First-principles data

## GeBi4S7 [Cm, monoclinic]
DFT-HSE06 results
computed max. energy gap near E_F: 1.303 eV
computed energy separation between the highest filled and lowest empty states: 1.303 eV